{"formula": "Ni2P", "sg": "P-62m, #189", "xc": "r2SCAN", "net magnetic moment [μB per atom]": 0.00}
{"formula": "SrZr(BO3)2", "sg": "R-3, #148", "xc": "r²SCAN+rVV10", "net magnetic moment [μB per atom]": 0.00}
{"formula": "Zr2PSe2", "sg": "R-3m, #166", "xc": "vdW-DF-cx", "net magnetic moment [μB per atom]": 0.00}
{"formula": "Zn2Ta2O7", "sg": "C2/m", "xc": "r2SCAN", "net magnetic moment [μB per atom]": 0.00}
{"formula": "Au8(AsO4)7(PO4)", "sg": "C2, #5", "xc": "HSE06", "net magnetic moment [μB per atom]": 0.00}
{"formula": "Pt17GeO36", "sg": "P-3m1, #164", "xc": "optB86b-vdW", "net magnetic moment [μB per atom]": 0.00}
{"formula": "LaHfPt", "sg": "P4/nmm, #129", "xc": "r2SCAN", "net magnetic moment [μB per atom]": 0.00}
{"formula": "Sc4SnS2", "sg": "Cmcm, #63", "xc": "r²SCAN+rVV10", "net magnetic moment [μB per atom]": 0.00}
{"formula": "BaZn2Sb2", "sg": "Pnma, #62", "xc": "r2SCAN", "net magnetic moment [μB per atom]": 0.00}
{"formula": "Rb2Sn(SeO4)2", "sg": "R-3m", "xc": "r2SCAN", "net magnetic moment [μB per atom]": 0.00}
{"formula": "Ni15RhSi8O32", "sg": "P-1, #2", "xc": "HSE06", "remark": "the magnetic order is undecided", "net magnetic moment [μB per atom]": 0.02}
{"formula": "Tm2S3", "sg": "Pnma, #62", "xc": "HSE06+D3", "remark": "4f moments left out", "net magnetic moment [μB per atom]": 0.00}
{"formula": "double perovskite Ba2MnMoO6", "xc": "HSE06", "net magnetic moment [μB per atom]": 0.00}
{"formula": "Nb15AgB16", "sg": "Cmm2, #35", "xc": "r2SCAN", "net magnetic moment [μB per atom]": 0.00}
{"formula": "ordered TeBrCl", "sg": "P1, #1", "xc": "r²SCAN+rVV10", "net magnetic moment [μB per atom]": 0.00}
{"formula": "TlIn2GaSe4", "sg": "I222, #23", "xc": "r2SCAN", "net magnetic moment [μB per atom]": 0.00}